Simulation summary

DFT-r2SCAN predicts that the Mg_Ga-N_P complex in 3C-GaP (net charge -1 e) (remark: such values missed their lab check, which had only other elements; one k-point can split like atoms by about 0.3 eV) has a mean initial-state Ga 2p binding energy shift of 3 atoms at 2.5 Å from the defect centre, relative to the pristine crystal of 0.00 eV, a mean initial-state P 2p binding energy shift of 3 atoms at 3.2 Å from the defect centre, relative to the pristine crystal of -0.89 eV, a mean initial-state P 2p binding energy shift of 5 atoms at 3.8 Å from the defect centre, relative to the pristine crystal of -0.25 eV, a mean initial-state Ga 2p binding energy shift of 5 atoms at 4.1 Å from the defect centre, relative to the pristine crystal of -0.41 eV, a P 2p XPS binding energy shift from the pristine host (initial-state approximation, one atom 4.5 Å away from the defect center) of -0.23 eV and a mean initial-state P 2p binding energy shift of 2 atoms at 4.6 Å from the defect centre, relative to the pristine crystal of -0.23 eV. DFT-r2SCAN gives Mg on Ga's site next to S on O's site in β-Ga2O3 (C2/m) (charge +1, on the Ga site with 6 O at 1.94 to 2.07 Å and the O site with 3 Ga at 1.84 to 1.94 Å) (remark: such values missed their lab check, which had only other elements) a Ga 2p XPS binding energy shift from the pristine host (initial-state approximation, one atom 5.6 Å away from the defect center) of 0.84 eV.